First-principles data

Within r2SCAN, a MnSn₂O₆(211) slab (Pbcn) is found to have a surface energy of 1.59 J/m2.
a KMgAsO₄(010) slab (Pna2₁) was studied in r2SCAN, where its surface energy equals 0.61 J/m2.
Within r²SCAN+rVV10, the (11-20) surface of HoAu3Al7 (R-3c) is found to have a surface energy of 1.57 J/m2.
an In₄SnS₄(210) slab (Pa3̄) was studied in r2SCAN, where its surface energy equals 0.60 J/m2.
Within r2SCAN, an ordered In₀.₅GaAl₀.₅O₃(100) slab (Cm) is found to have a surface energy of 0.73 J/m2.
a L12 TiZn₃(110) slab (Pm3̄m) was studied in r2SCAN, where its surface energy equals 1.64 J/m2.
Within r2SCAN, a KY(SeO₃)₂(001) slab (Pnma) is found to have a surface energy of 0.40 J/m2.
a CaCu₂Si₂(101) slab (I4/mmm) was studied in PBEsol, where its surface energy equals 1.36 J/m2.
Within r2SCAN, a ZrNb₃In₂C₂(101̄1) slab (P3m1) is found to have a surface energy of 1.93 J/m2.
The (221) surface of Ni6SiAs (Cmcm) (no spin) was studied in r2SCAN (remark: perhaps lowered by a distortion), where its surface energy equals 1.77 J/m2.
Within r2SCAN, an Y₄ZrN₅(110) slab (I4/mmm) is found to have a surface energy of 1.16 J/m2.
The (10-11) surface of Ti4GaC2 (P63/mmc) was studied in r²SCAN+rVV10, where its surface energy equals 2.48 J/m2.
The (310) surface of Nb4Pd5 (I4/mmm) was studied in r2SCAN, where its surface energy equals 2.01 J/m2.
a βII-Li₃VO₄(110) slab was studied in r²SCAN+rVV10, where its surface energy equals 0.65 J/m2.
Within r2SCAN, the (011) surface of Hf3AlC (Cmcm) is found to have a surface energy of 2.10 J/m2.
Within r2SCAN, a ZnGeAsP(100) slab (I2₁2₁2₁) is found to have a surface energy of 0.87 J/m2.
a KCOF₃(101̄) slab (P2₁/c) was studied in r²SCAN+rVV10, where its surface energy equals 0.27 J/m2.
Within r2SCAN, a Pr₂CuSi₂(201̄) slab (C2/m) is found to have a surface energy of 0.88 J/m2.
a ZnCrO₄(111) slab (Cmcm) (spin-unpolarized) was studied in r²SCAN+rVV10, where its surface energy equals 0.71 J/m2.
an Y₃Ge₇(150) slab (Cmmm) was studied in r2SCAN, where its surface energy equals 0.68 J/m2.
a Na₂Cu₂HfS₄(201̄) slab (C2/m) was studied in r2SCAN, where its surface energy equals 0.34 J/m2.
Within r2SCAN, a Pt₂Ge(101) slab (I4/mmm) is found to have a surface energy of 1.15 J/m2.
an Er₂GeSi₂(010) slab (Immm) was studied in r2SCAN, where its surface energy equals 0.92 J/m2.
a Mg₆TiO₈(100) slab (Fm3̄m) was studied in r²SCAN+rVV10, where its surface energy equals 1.22 J/m2.
Within r2SCAN, an Os₂NbGa(110) slab (Fm3̄m) is found to have a surface energy of 2.60 J/m2.
Within r2SCAN, a PrMo₂Si₂C(001) slab (P4/mmm) is found to have a surface energy of 1.60 J/m2.
The (100) surface of Cd3Zr2O7 (Cmc21) was studied in r2SCAN, where its surface energy equals 1.02 J/m2.
Within r2SCAN, a Cu₂ZnSiSe₂S₂(001) slab (C2) is found to have a surface energy of 0.64 J/m2.
Within r2SCAN, a zinc-blende ZnPo(211) slab is found to have a surface energy of 0.36 J/m2.
Within r2SCAN, a HfTa₂(101̄3) slab (P6₃/mmc) is found to have a surface energy of 2.24 J/m2.
Within r²SCAN+rVV10, a BiTiNbO₆(010) slab (Pna2₁) is found to have a surface energy of 0.97 J/m2.
Within r2SCAN, a PdSi₆₄(100) slab (P4̄3m) is found to have a surface energy of 1.48 J/m2.